DFT results

r²SCAN predicts that Te2Se (P-3m1) has an atomic volume of 28.8 Å3/atom.
r²SCAN predicts that La6RhBi3Se2 (C2/m) has an atomic volume of 32.6 Å3/atom.
r2SCAN+rVV10 gives ReTe2 (P-1) an atomic volume of 26.1 Å3/atom.
r²SCAN gives HoNi4As2 (P4_2/mnm) an atomic volume of 13.7 Å3/atom.
r2SCAN+rVV10 gives Ac3IrC4 (C2/m) an atomic volume of 19.6 Å3/atom.
r²SCAN predicts that Ca6ZnMnZr8O24 (R3) has an atomic volume of 13.2 Å3/atom.
r2SCAN+D4 gives TeSO6 (C2/m) an atomic volume of 12.7 Å3/atom.
r²SCAN gives Mn2AlC (P6_3/mmc) an atomic volume of 11.3 Å3/atom.
r2SCAN+rVV10 gives Cs2HfO3 (Pnma) an atomic volume of 22.2 Å3/atom.
r²SCAN gives Al7O9 (P-3) an atomic volume of 9.5 Å3/atom.
r2SCAN+rVV10 predicts that Ti4Cd2AlC2Bi (P-3m1) has an atomic volume of 16.5 Å3/atom.
r2SCAN+U predicts that CuBeAlO4 (Pnma) has an atomic volume of 8.5 Å3/atom.